Computed values

Calculations on the reaction Zr* + 4 F* + 4 H2(g) → Zr vacancy + ZrH4(g) + 4 HF(g) at a top Zr atom (originally bonded to 6 F) on ZrF₄ (β polymorph), (100) surface (1.54 nm² cell) with r²SCAN+rVV10 (remark: this method missed its lab check on which materials etch) yield a total reaction energy per atom removed of 13.14 eV. Calculations on an O atom (bonded to 2 Ga and 2 Zn; to 2 Ga and 1 Zn without the defect; 2.86 Å from the defect) at an O vacancy (charge 0; the missing O was bonded to 1 In, 1 Ga and 2 Zn; nearest metals Ga at 1.4 Å, Zn at 1.4 Å, In at 2.5 Å, Zn at 2.7 Å and Zn at 3.4 Å) in amorphous 1:3:2 indium-gallium-zinc oxide with LAK on r²SCAN geometries (remark: such values missed their lab check; a learned potential made the glass) yield an electric quadrupole coupling constant C_Q of the O-17 nucleus of 3.99 MHz. Calculations on interstitial H in a non-crystalline In-Ga-Zn mixed oxide (In:Ga:Zn = 2:1:2 by moles of metal) (charge -1, as a hydroxyl whose O is bonded to Zn at 2.10 Å, In at 2.19 Å, In at 2.19 Å, with the next O 1.67 Å from H) with r²SCAN (remark: a learned potential made the glass; this method's wavenumbers just missed their lab check) yield an O-H stretching mode frequency (harmonic) of 3081 cm-1, a length of the O–H bond of 0.995 Å and a Bader atomic charge of H of 0.61 e. Calculations on gaseous SnH2(CF3) (name: dihydrido(trifluoromethyl)tin) with B2GP-PLYP-D3(BJ)//ωB97X-D3(BJ) (remark: not checked against measurements) yield a vertical ionisation energy (VIE) of 8.95 eV, an adiabatic IE of 8.00 eV, an EA_v of 1.92 eV, an adiabatic electron affinity Eea of 2.60 eV and a vertical detachment energy (VDE) of the anion of 3.15 eV. Calculations on the aqueous conversion of [Cu(C5H8NO2)(H2O)] (distorted T-shaped, singlet, ligand bound by 1 amine N and 1 carboxyl O) to [Cu(C5H8NO2)(H2O)2] (seesaw, singlet, ligand bound by 1 amine N and 1 carboxyl O) (balanced by liquid water; ligand, in any protonation state: L-prolinate) with ωB97M-V/SMD//B3LYP-D4 with no outer waters (remark: not checked against measurements) yield a ΔG°(25 °C) of 14.6 kJ mol⁻¹. With r²SCAN, we obtain for an O atom (bonded to 2 In and 1 Zn; to 3 In and 1 Zn without the defect; 1.81 Å from the defect) at interstitial H (charge -1; as a hydroxyl; nearest metals In at 2.5 Å, Zn at 2.5 Å, In at 2.9 Å, Zn at 3.0 Å and In at 3.2 Å) in amorphous 2:2:1 indium-gallium-zinc oxide (remark: such values missed their lab check; a learned potential made the glass; metals trap two of the electrons, and in HSE06 such forms are almost never as stable as charge +1; includes a lasting rearrangement of the glass) an electric quadrupole coupling constant C_Q of the O-17 nucleus of -3.43 MHz and an electric field gradient asymmetry parameter of 0.69. Calculations on Nᵢ diffusion in RuAl (ruthenium aluminide) in Pm-3m with r²SCAN + harmonic transition-state theory (remark: not checked against measurements) yield a log₁₀ D (D in m²/s) at 100 °C of -33.7, a log₁₀ D (D in m²/s) at 400 °C of -21.5, a log₁₀ D (D in m²/s) at 800 °C of -15.8, a diffusion Ea (local Arrhenius slope, 400 °C) of 2.03 eV and a log₁₀ of the diffusivity prefactor in m²/s at 400 °C of -6.3. With RPBE//rev-vdW-DF2, we obtain for the reaction Ru(Cp)* → Ru(cyclo[CCHCHCHCH])* + H* on Ru(0001) precovered with 3.9 N per nm² (1.02 nm² cell) (remark: this method puts whole depositions too far uphill; the layer rearranges into a higher form than its reference, and a lower one may exist; the search may have missed a lower arrangement of the layer) a reaction energy relative to isolated adsorbed species, without coadsorbate interactions of 1.03 eV. Calculations on an O interstitial in β-silicon nitride (net spin 1 μB at charge +1 and 0 μB at charge 0, in a metastable form at charge 0) with HISS yield a generalised configuration coordinate offset ΔQ between the +1 and 0 charge states of 1.35 amu^½ Å and a max. atomic displacement, +1/0 of 0.18 Å. With rev-vdW-DF2, we obtain for C₂H₂* dissociation to CHC* + H* on CH₃C/Rh(111) with 4.0 CH₃C species/nm² (1.01 nm² cell) a length of the breaking C-H bond in the transition state of 1.60 Å, a ν‡ (magnitude of the imaginary frequency, fixed slab) of 880 cm-1, a net Bader charge on the adsorbate in the activated complex of -0.50 e and a ZPE difference between transition state and initial state of -0.18 eV. With r²SCAN, we obtain for a Zn atom (bonded to 5 O; 1.57 Å from the defect) at an O vacancy (charge +2; the missing O was bonded to 2 In and 2 Zn; nearest metals Zn at 1.6 Å, Zn at 1.9 Å, In at 2.5 Å, In at 2.6 Å and Ga at 3.0 Å) in amorphous InGaZnO₄ generated with a cooling rate of 270 K/ps (remark: not checked against measurements; a learned potential made the glass; includes a lasting rearrangement of the glass; without the cell's charged background, about 0.2 eV higher per unit of positive charge; with the core hole its sign may differ) an initial-state ΔBE(Zn 1s) vs. the Zn mean in the defect-free film of 0.31 eV and a Zn 1s binding energy shift without final-state effects, relative to the same atom in the absence of the defect of 0.04 eV. Calculations on a defect pair of a Na-on-Zn substitution and a S-on-O substitution in B4 zinc oxide (charge +3, atom: Na with 6 O at 2.17 to 2.51 Å, 4 Zn at 2.64 to 2.77 Å and 1 S at 2.65 Å, part of the defect) with r²SCAN ΔSCF (remark: such values missed their lab check, which had only other elements) yield a ΔEB(Na 1s) relative to Na_Zn (q = -1) of 2.93 eV, an initial-state term of ΔEB(Na 1s) (reference: Na on the Zn site, defect charge -1) of 3.08 eV and a final-state contribution to the Na 1s core-level shift relative to Na on the Zn site in charge state -1 of -0.15 eV.